Simulation summary

polar orthorhombic (Pca21) ZrO2 with K on 6.25% of the cation sites and compensating vacancies on 4.69% of the O sites, stress-free, one quasi-random Zr30K2O61 cell; r²SCAN+rVV10 (remark: a more distorted form of the stress-free polar phase is lower); d_mean(K), bond length: 2.605 Å